DFT results

SiC (F-43m, #216), Nb replacing Si at a full screw dislocation, Burgers vector 1/2⟨110⟩, line along ⟨110⟩, core structure: glide set, reconstructed with a double period, one defect per 12.3 Å of line
functional: r²SCAN
remark: this method missed its lab check in Si
binding energy to the dislocation (positive if they attract, charge +1): 1.25 eV

InP (F-43m), Ga on P's site at the P core of the 30° Shockley partial, Burgers vector 1/6⟨112⟩, line along ⟨110⟩, glide plane (111), core structure: glide set, with its core atoms paired along the line, one defect per 16.7 Å of line
functional: dielectric-dependent r2SCAN hybrid on r2SCAN geometries
remark: the same calculation in r2SCAN missed its lab check in Si
binding energy to the dislocation (positive if they attract, charge 0): 1.34 eV

Si (Fd-3m), Be on Si's site at the perfect screw dislocation, Burgers vector 1/2⟨110⟩, line along ⟨110⟩, core structure: glide set, reconstructed with a double period, one defect per 15.4 Å of line
functional: HSE06 on r2SCAN geometries
remark: the same calculation in r2SCAN missed its lab check
binding energy to the dislocation (positive if they attract, Fermi level 0.22 eV above the valence band): 0.90 eV
binding energy to the dislocation (positive if they attract, Fermi level 0.95 eV above the valence band): 0.30 eV

Ge (Fd-3m), Ti on Ge's site at the perfect screw dislocation, Burgers vector 1/2⟨110⟩, line along ⟨110⟩, core structure: glide set, reconstructed with a double period, one defect per 16.1 Å of line
functional: dielectric-dependent r2SCAN hybrid on r2SCAN geometries
remark: the same calculation in r2SCAN missed its lab check in Si; the clean core has a lower form, which was corrected for; an electronic state is unsure
binding energy to the dislocation (positive if they attract, Fermi level 48% of the way up the gap, charge -1 at the core and 0 in the bulk): 1.17 eV